Calculated properties

atomic O adlayer on the Si-terminated NbSi2(10-12) surface, 9.8 O atoms/nm² by RPBE on rescaled rev-vdW-DF2 geometries (remark: the same calculation in rev-vdW-DF2 missed its lab check on pure metals; the layer reconstructs the surface, and other reconstructions may be lower; metastable, as a structure with one of the layer's atoms under the surface lies lower) → average O adsorption energy referenced to gaseous H2O less H2, negative if exothermic -0.98 eV